First-principles data

TaNbNiPd (P4mm, #99) by r2SCAN => main component V_zz of the EFG tensor at Ta 8.78 ×10²¹ V/m², η of the EFG at Ta 0.00, abs(C_Q) for Ta 673 MHz, frequency of the uppermost Ta NQR line 144 MHz, main component V_zz of the EFG tensor at Nb 1.89 ×10²¹ V/m², η of the EFG at Nb 0.00
Y2Cu2Sn (Cmmm) by r2SCAN => C11 131 GPa, C12 54.7 GPa, C13 61.7 GPa, C22 153 GPa, C23 49.4 GPa, C33 102 GPa
palladium(II) hexafluoroantimonate (P-1, #2) by r²SCAN+rVV10 => shear modulus μ 11.1 GPa, E 28.7 GPa, Poisson's ratio σ 0.29, crystal density 4.68 g/cm3, bulk modulus −V(∂P/∂V) 21.0 GPa, elastic anisotropy index Aᵁ 2.3
MnSnVSe3 (Cmcm, #63) by r2SCAN => mean Bader atomic volume of manganese 13.3 Å^3, mean Bader atomic volume of tin 28.2 Å^3, mean Bader atomic volume of vanadium 11.0 Å^3, mean Bader atomic volume of selenium 28.7 Å^3